According to PBE, HfSn(PO$_4$)$_2$ in C2 has a mass per unit volume of 4.10 g/cc, an energy relative to competing phases of 8 meV atom⁻¹ and an E$_{coh}$ per atom of 5.89 eV atom⁻¹.
At the r²SCAN level, Na2S in I41/acd shows a net magnetization of 0.00 μ_B/atom.
At the r2SCAN+D4 level, IrAsTe in Pmn21 shows a first-step gravimetric O$_2$ capacity of 6.1 %.
At the HSE06 level, Bi2Sn5I10 in P-3m1 shows a computed E$_g$ of 0.81 eV.